Crystal & Case & Functional & Remark & Result \\
\hline
OH-terminated α-cristobalite SiO$_2$(101) with 4.9 single Si-OH groups per nm² & band of the Si-O stretch of OH bonded to Si (the lower in wavenumber of 2 such; one mode per cell) at the reacting site after the step O-Ru(EtCp)* + N2H4 → O-Ru(NHNH2)* + EtCpH (earlier: Ru(EtCp)(dmpd) binds at O-H and loses dmpd as Hdmpd; dmpd = 2,4-dimethylpentadienyl), A$_{cell}$ = 1.6 nm² & rev-vdW-DF2 & such values missed their lab check in r2SCAN+rVV10; the product may have lower forms & harm. freq. 890 1/cm \\
amorphous Si$_3$N$_4$ slab bearing 4.3 NH$_2$ and 4.3 NH per square nanometer of surface & band of the antisymmetric deformation of CH3 bonded to Si (6 modes per cell) at the reacting site after the step N-H* + SiMe3(NMe2) → N-SiMe3* + HNMe2, A$_{cell}$ = 1.2 nm² & DFT-PBEsol & such values missed their lab check in r2SCAN+rVV10; one small patch, and a learned potential made the glass; the product may have lower forms & harmonic band position averaged over modes with intensities as weights 1387 1/cm \\